First-principles data

- reaction Ru(EtCp)2* + H* → Ru(EtCp)* + EtCpH* on Ru(0001) precovered with 5.0 H per nm², 1.59 nm² cell, EtCpH: 1-ethylcyclopentadiene: RPBE//rev-vdW-DF2 (remark: the search may have missed a lower arrangement of the layer; the clean surface's value is doubtful; only an estimate, as no saddle converged; the clean surface's cell may differ in width; it binds differently on the clean surface) change in transition-state energy from the clean surface, with both energies relative to the gas 0.44 eV
- reaction MoH2Cp2* → MoH2(Cp)* + (Cp)* on Mo(110) precovered with 11.4 O per nm², A = 1.75 nm²: RPBE//rev-vdW-DF2 (remark: the layer has a lower arrangement that the search missed; the barrier may be far too high, as the path may not begin at the reactant's lowest pose; the clean surface was searched harder than the layer; it binds differently on the clean surface) change in transition-state energy from the clean surface, with both energies relative to the gas 4.90 eV